Calculated properties

1. In$_{3}$La$_{2}$MgZn$_{4}$ (space group No. 21), silver incorporated on the indium sublattice (4-fold site), 1/9 substitution: MS0 (remark: doubtful: it includes the strain energy of another functional's geometry) substitution energy 0.73 eV
2. Ca$_{2}$Pd$_{3}$Si (space group No. 166), arsenic incorporated on the silicon sublattice, 1/4 substitution: MS-PBEl (remark: doubtful: it includes the strain energy of another functional's geometry) substitution energy -0.26 eV
3. AsIn$_{3}$N$_{2}$ (space group No. 156), tin incorporated on the indium sublattice (site 1 of 6), 1/18 substitution: PBEsol substitution energy 0.27 eV
4. InIrRhZr (space group No. 119), nickel incorporated on the iridium sublattice, 1/8 substitution: PET-OMat-S (machine-learned potential) substitution energy 0.68 eV
5. GaRhTiV (space group No. 216), copper incorporated on the rhodium sublattice, 1/8 substitution: PBEsol substitution energy 2.44 eV
6. Ga$_{2}$SrYZn$_{2}$ (space group No. 12), lanthanum incorporated on the strontium sublattice, 1/4 substitution: BEEF-vdW (remark: doubtful: it includes the strain energy of another functional's geometry) substitution energy -0.21 eV
7. Cd4Se3Te (space group Pc), Sb substituting for Se (site 1 of 3), 1 in 12: PBEsol substitution energy 2.09 eV
8. fergusonite-type O$_{4}$VY, tantalum incorporated on the yttrium sublattice, 1/4 substitution: PBEsol (remark: doubtful: it relaxed to a cell whose proportions differ from the given one's by over 8%) substitution energy 3.79 eV
9. B20 AlPd, tungsten incorporated on the palladium sublattice, 1/16 substitution: r2SCAN substitution energy 3.51 eV
10. MgW2O6 (space group Pmn21), S substituting for O (site 1 of 4), 1 in 24: PBEsol substitution energy 3.57 eV
11. rock-salt SeSn (space group No. 225), zinc incorporated on the tin sublattice, 1/16 substitution: MACE-MPA-0 (machine-learned potential) substitution energy 0.19 eV
12. SnS2 (space group I41/amd), Ca substituting for Sn, 1 in 8: HSE06 (remark: doubtful: it includes the strain energy of another functional's geometry) substitution energy 0.19 eV
13. BaCaCu2Si2 (space group P-3m1), Bi substituting for Si, 1 in 8: HSE06 (remark: doubtful: it includes the strain energy of another functional's geometry) substitution energy -0.91 eV
14. Bi2Te3-type In2Te3 (space group R-3m), Cu substituting for In, 1 in 14: HSE06+D3(BJ) substitution energy 1.47 eV
15. As$_{4}$CdSi$_{2}$Zn (space group No. 82), gold incorporated on the zinc sublattice, 1/8 substitution: PBEsol substitution energy 1.08 eV
16. GeH$_{2}$K$_{3}$NO$_{3}$ (space group No. 2), silicon incorporated on the germanium sublattice, 1/4 substitution: SevenNet-l3i5 (machine-learned potential) substitution energy -3.12 eV
17. stannite Cu$_{2}$S$_{4}$SnZn, scandium incorporated on the tin sublattice, 1/5 substitution: LDA (remark: doubtful: it includes the strain energy of another functional's geometry) substitution energy -2.77 eV
18. Cl$_{6}$KLaNa$_{2}$ (space group No. 146), magnesium incorporated on the sodium sublattice (site 1 of 2), 1/6 substitution: PET-OMat-S (machine-learned potential) substitution energy 1.44 eV
19. MoNb$_{2}$TaW$_{4}$ (space group No. 47), zirconium incorporated on the niobium sublattice, 1/8 substitution: HSE06 substitution energy 0.94 eV
20. S$_{3}$Zr (space group No. 11), iodine incorporated on the sulfur sublattice (site 2 of 3), 1/24 substitution: PET-OMat-S+D3(BJ) (machine-learned potential) substitution energy 0.49 eV
21. MnO$_{6}$WZn$_{2}$ (space group No. 146), cadmium incorporated on the manganese sublattice, 1/4 substitution: r2SCAN (remark: not the ground state) substitution energy 1.56 eV
22. chalcopyrite BCuS$_{2}$, rhenium incorporated on the copper sublattice, 1/8 substitution: r2SCAN+D3(BJ) substitution energy 4.02 eV
23. Nb13Rh3 (space group Amm2), Pd substituting for Rh (next to 11 Nb and 3 Rh), 1 in 6: PBEsol substitution energy 0.41 eV
24. Al$_{2}$Ti$_{5}$Zn (space group No. 12), cadmium incorporated on the aluminum sublattice, 1/8 substitution: r2SCAN substitution energy 1.12 eV